Calculated properties

Crystal, Symmetry, Functional, "Line resistivity at 8 nm linewidth and 300 K (square cross-section, r2SCAN) [micro-ohm cm]"
Cu2ZnAl, No. 164, r2SCAN, 15.0
LaZn2Si2, No. 139, r2SCAN, 19.6
YB4, No. 127, r2SCAN, 33.2
BaCaAg10, P6/mmm, r2SCAN, 16.4
Dy2HfRu3, No. 123, r2SCAN, 14.6
LiAg4, No. 139, r2SCAN, 12.3
MgZr3N4, No. 221, r2SCAN, 25.7
DyCu2Si2, No. 139, r2SCAN, 26.1
ScHf3Be4Ge4, No. 187, r2SCAN, 36.2
NbMoCN, No. 25, r2SCAN, 50.7
CaZn2Al2Ge2, No. 164, r2SCAN, 38.7
Sc2PdAg, No. 225, r2SCAN, 25.8
Y5RhAu9, No. 107, r2SCAN, 38.0
HfTi2C3, No. 164, r2SCAN, 42.9
Hf2SnB2, No. 166, r2SCAN, 23.0
Y4ZrIr2, No. 15, r2SCAN, 196.0
ErHg2Cd, Fm-3m, r2SCAN, 24.0
Li3B2C6, P6/mmm, r2SCAN, 39.5
Na2Au, Fm-3m, r2SCAN, 65.0
MgZr2N3, No. 164, r2SCAN, 62.2
CoRhSi4, I41/amd, r2SCAN, 33.2
Sc2Hf2InGaN2, No. 156, r2SCAN, 20.5
Mg6HfN2, No. 164, r2SCAN, 16.6
ReOs3B4, No. 187, r2SCAN, 14.5
LiScPt, Cmcm, r2SCAN, 55.4
CaNiBN, P4/nmm, r2SCAN, 53.2
SrC6F, No. 187, r2SCAN, 13.1
CuPdTe2, No. 164, r2SCAN, 31.8
Na2BaO, P4/nmm, r2SCAN, 19.3
NaNiGa2Al4, P4/mmm, r2SCAN, 20.0
HfTiN2, P4/mmm, r2SCAN, 24.9
MoZn3, No. 221, r2SCAN, 29.9